First-principles data

Within PET-OMat-S (machine-learned potential), a Sb atom occupying a S lattice site (Sb_S) in B1 cadmium sulphide (site fraction 1/16) is found to have a substitution energy E_sub of 2.24 eV.
A neutral vacancy on the Ti sublattice (V_Ti) (next to 4 C and 2 N) in CNTi2 (P-1, no. 2) (32 atoms per supercell, pure elements as reference) was studied in PET-OMAD-S (machine-learned potential), where its formation energy equals 6.60 eV.
Within PBE, a two-dimensional (2D) nanosheet of In2Sb2Se3Te3 (remark: doubtful) is found to have an E_vac − E_CBM of 4.81 eV.
YLuO3 (P3m1) was studied in PBEsol, where its average volume per atom equals 12.7 Å³/atom.
The (10-11) face of titanium dioxide (P3121, no. 152) (3.9-Å-thick slab) was studied in HSE06, where its VBM depth below vacuum equals 8.52 eV. In experiments on TiO2 (anatase, I41/amd), the ionisation energy is 7.3 eV (valence band maximum relative to vacuum).
PtS3Se3Sn2 (Cm, no. 8) was studied in r2SCAN+rVV10, where its calculated smallest direct gap equals 1.433 eV.
Within PBEsol, GeP4SnZn2 (I-4, no. 82) is found to have an average volume per atom of 21.0 Å³/atom.
Within PET-MAD-S 1.6 (machine-learned potential), the (100) surface of B19 MoIr (Pmma) (11.1 Å film) is found to have a surface energy γ of 2.83 J/m².
Within rev-vdW-DF2, Cl substituting for S (next to 3 Zr) in HfZrS4 (P-3m1) (1 in 16) is found to have an a-axis length of 3.619 angstrom, a unit-cell edge length c of 11.70 angstrom, an average nearest-neighbor distance at the 3-coordinate dopant site of 2.671 angstrom and a relative change in mean atomic volume of -0.200 %.
A sheet of Si3C5 (Cm) (2 layers) was studied in HSE06@PBE (remark: doubtful: the k-points may have missed a band edge, or a crossing of bands), where its calculated VBM–CBM gap equals 1.56 eV.
Within PBE+D3, the (100) surface of Ga2AlP3 (Imm2) (11.7 Å film) (remark: doubtful: it includes the strain energy of another functional's geometry) is found to have a surface energy γ of 0.99 J/m².
Within PET-OMAD-S (machine-learned potential), SeSn3Te2 (P-3m1, no. 164) is found to have an average volume per atom of 29.3 Å³/atom.